crystal	case	functional	adhesion energy between the two layers [J/m^2]
HfSe2	sheet, two layers, parallel, Se over Se	PBE+D3(BJ)	0.277
ordered In0.5Ga0.5Te	sheet, bilayer, parallel stacking, Te over Te	PET-MAD-S 1.6+D3(BJ) (machine-learned potential)	0.151
BiSbTe3	sheet, bilayer, parallel stacking, Te above subsurface Te	PBE+D3(BJ)	0.459
PtSSe	sheet, parallel-stacked bilayer, Se on top of Pt	PBE+D3(BJ)	0.432
MoSSe	sheet, bilayer, one layer rotated by 180°, S at the hollow site	PBE+D3(BJ)	0.487
ordered In0.5Ga0.5S	sheet, 180°-twisted bilayer, S-on-Ga stacking	PET-OMat-S+D3(BJ) (machine-learned potential)	0.281
WS2	sheet, bilayer, one layer rotated by 180°, S directly above S	r²SCAN+rVV10	0.225
InScSTe2	sheet, 180°-twisted bilayer, S-on-In stacking	PBE+D3(BJ)	0.353
MgI2	sheet, bilayer, parallel stacking, I over I	PET-MAD-S 1.6+D3(BJ) (machine-learned potential)	0.127
CaCl2	sheet, bilayer, parallel stacking, Cl above subsurface Cl	optB88-vdW	0.245
MnBi2Te4	sheet, two layers, parallel, Te over a deeper Te	PET-OMat-S+D3(BJ) (machine-learned potential)	0.409
Bi2Te3	sheet, two layers, turned 180°, Te over a deeper Te	SevenNet-l3i5+D3(BJ) (machine-learned potential)	0.401